Simulation summary

[r²SCAN+rVV10] SSeSn2 in Pm, No. 6, SL with (m, n) = (3, 3): average distance d_avg from S to the 5 nearest atoms = 2.914 Å, average distance d_avg from Se to the 5 nearest atoms = 2.993 Å